The (0001) surface of Sm2CuIn3 in P3m1 was studied in r²SCAN, where its E_surf equals 1.16 J m⁻².
the Mg5Zr3(001) surface in P4/mmm was studied in BEEF-vdW, on RPBE's structures, where its O adsorption energy (BEEF-vdW) equals -2.05 eV.
Within r2SCAN+rVV10, the BaAg3Zn2(30-31) surface in P6/mmm is found to have an E_surf of 0.95 J m⁻².
Within HSE, Gd3ScO in Pm-3m is found to have a calculated bandgap of 0.00 eV.